According to r2SCAN+rVV10, Ba11InSb2As7 [Iba2, No. 45] has a phonon MFP at 50% of cumulative κL at 300 K from the Boltzmann transport equation with r2SCAN of 21.7 nm and a four-phonon scattering fraction for heat-carrying modes at 300 K from the Boltzmann transport equation with r2SCAN of 14.5 %. According to r2SCAN meta-GGA, calcium cobalt nitride (Ca3CoN3) [P63/m, No. 176] has a phonon MFP at 50% of cumulative κL at 300 K from the Boltzmann transport equation with r2SCAN of 47.8 nm and a four-phonon scattering fraction for heat-carrying modes at 300 K from the Boltzmann transport equation with r2SCAN of 4.0 %. At the r2SCAN+rVV10 level, HfAs2S2 [P-3m1, No. 164] shows a phonon MFP at 50% of cumulative κL at 300 K from the Boltzmann transport equation with r2SCAN of 99.4 nm and a four-phonon scattering fraction for heat-carrying modes at 300 K from the Boltzmann transport equation with r2SCAN of 17.0 %. According to r2SCAN+rVV10, Ge2Te3 [P-31m, No. 162] has a phonon MFP at 50% of cumulative κL at 300 K from the Boltzmann transport equation with r2SCAN of 30.6 nm and a four-phonon scattering fraction for heat-carrying modes at 300 K from the Boltzmann transport equation with r2SCAN of 6.0 %.